DFT results

SrPbS2O6 (Pm)
functional: LAK
remark: doubtful: it includes the strain energy of another functional's geometry
mixing energy relative to PbSO₃ and SrSO₃ in the P21/m structure: 0.926 meV atom⁻¹